Simulation summary

When CsCl-type ErZn (+2% strain along [110], no Poisson relaxation) is calculated with PET-OMat-S (machine-learned potential), the strain energy per atom is 2.881 meV per atom and the uniaxial stress (+ tensile, − compressive) is 2.059 GPa.